First-principles data

[r²SCAN+rVV10] monoclinic HfO2(-111) hydroxylated to 2.3 terminal OH/nm² and 2.3 bridging OH/nm², reaction O-H* + BBr3 → O-BBr2* + HBr (first ligand exchange), computational cell spanning 1.31 nm^2 (remark: the saddle covers only a later part of the step; charges from the smooth valence density): q_Bader(reacting B) at the TS = 1.92 e, q_Bader(reacting Br) at the TS = -0.66 e
[r²SCAN+rVV10] bare cubic TaN(100), distorted, reaction BH3 → BH2* + H* (dissociative adsorption), 1.54 nm² cell (remark: its electronic state is in doubt; the ideal slab's distortion is peculiar to this cell): net Bader charge of the reacting B atom at the saddle point = 1.55 e, net Bader charge of the reacting H atom at the saddle point = -0.42 e